Computed values

PBEsol run on Sn7S2Se2Te3 (space group C2/m), +3% uniaxial strain along [100] finished: lattice constant a = 19.32 Å, lattice constant b = 4.252 Å, lattice constant c = 10.26 Å, density = 6.068 g/cm³, mean distance to the nearest neighbour = 2.933 Å, shortest distance from Sn to its first shell of neighbours = 2.844 Å
PBEsol run on trigonal Cs2MoI3Br3 (space group P-3m1), (0001)-plane biaxial strain: +1% finished: volume = 37.4 Å³/atom
HSE12+SOC run on tetragonal LiZn2AlSe4 (space group I-4) finished: volume = 22.9 Å³/atom
r2SCAN run on wurtzite-derived Mg2SbN3 finished: elastic Debye temperature = 538.6 K
vdW-DF3-opt1 run on cubic perovskite CsTaO3 (remark: doubtful) finished: hole mass (harmonic mean over directions) = 0.597 m_e
PBEsol run on rhombohedral FeB2 (space group R-3m) finished: formation energy = -0.22 eV/atom
LDA run on hexagonal Hf5Ta (space group P-62m) finished: density of states within about 0.2 eV of the Fermi level = 1.286 states/eV per atom
LDA run on monoclinic AsSeCl (space group P2_1/m) (remark: without LO-TO splitting) finished: highest zone-center phonon = 276 cm-1
r2SCAN+SOC run on hexagonal Li4IrAuIn2 (space group P-6m2) finished: formation energy = -0.32 eV/atom
PBEsol+DMFT run on monoclinic Ni2AgS4 (space group P2/m), external pressure of 9 GPa finished: largest lasting moment of a d shell in the paramagnet = 0.086 μB, largest instantaneous moment of a d shell = 1.112 μB, mass enhancement of the quasiparticles = 1.147
PET-MAD-S 1.6 (machine-learned potential) run on monoclinic Ni4CuAgIn6 (space group P2/m), +1.6% uniaxial strain parallel to [100] finished: volume = 18.2 Å³/atom
r2SCAN run on rhombohedral LiCo2IO6 (space group R3), (10-10)-plane biaxial strain: +0.75% finished: volume = 9.9 Å³/atom